Simulation summary

SrGe4O9 (C2)
functional: r2SCAN
shear modulus: 56 GPa
Young's modulus: 146 GPa

InKTe2 (I4/mcm)
functional: r2SCAN
shear modulus: 12 GPa
Young's modulus: 29 GPa

GaHo4S3 (Pm-3m)
functional: PBEsol
shear modulus: 59 GPa
Young's modulus: 145 GPa

SrVO2(PO4) (P21/c)
functional: r2SCAN
shear modulus: 38 GPa
Young's modulus: 100 GPa

GaCoMnV (F-43m), treated as non-magnetic
functional: r2SCAN
shear modulus: 135 GPa
Young's modulus: 339 GPa

CdMg2SeS2 (Cmc21)
functional: r²SCAN+rVV10
shear modulus: 18 GPa
Young's modulus: 48 GPa

Nb5Se2S2 (C2/m)
functional: r2SCAN
shear modulus: 64 GPa
Young's modulus: 166 GPa

MnNiF6 (R-3)
functional: r²SCAN+U
shear modulus: 40 GPa
Young's modulus: 89 GPa

Ni2Fe7 (C2/m)
functional: r2SCAN
shear modulus: 82 GPa
Young's modulus: 214 GPa

BeHg4S5 (I-4)
functional: r2SCAN
shear modulus: 21 GPa
Young's modulus: 56 GPa

Rh2ErSi2 (I4/mmm)
functional: r2SCAN
shear modulus: 96 GPa
Young's modulus: 243 GPa

Pd4Co3 (C2/m)
functional: r2SCAN
shear modulus: 63 GPa
Young's modulus: 169 GPa

Ru3ZrC (Pm-3m)
functional: r2SCAN
shear modulus: 167 GPa
Young's modulus: 417 GPa

InBiTe (Pnma)
functional: r2SCAN
shear modulus: 13 GPa
Young's modulus: 32 GPa

Cd5OS4 (I-4m2)
functional: r²SCAN+rVV10
shear modulus: 15 GPa
Young's modulus: 42 GPa

OsAg6Cl12 (R-3)
functional: r²SCAN+rVV10
shear modulus: 10 GPa
Young's modulus: 27 GPa

Al12Mo (Im-3)
functional: PBEsol
shear modulus: 62 GPa
Young's modulus: 153 GPa

Au3V2O8 (P-1)
functional: r²SCAN+U
shear modulus: 23 GPa
Young's modulus: 60 GPa

cubic perovskite BaNbO3 (Pm-3m)
functional: r2SCAN
shear modulus: 99 GPa
Young's modulus: 253 GPa

pilsenite (Bi4Te3) (R-3m)
functional: r²SCAN+D4
shear modulus: 20 GPa
Young's modulus: 51 GPa

antiperovskite BiSr3N
functional: r2SCAN
shear modulus: 40 GPa
Young's modulus: 94 GPa

ZnCu2SiSe2S2 (Pc)
functional: r2SCAN
shear modulus: 35 GPa
Young's modulus: 91 GPa

V4NiCuO12 (C2)
functional: r²SCAN+U
shear modulus: 35 GPa
Young's modulus: 90 GPa

Mn6Sn2CN (P4/mmm)
functional: r2SCAN
shear modulus: 61 GPa
Young's modulus: 152 GPa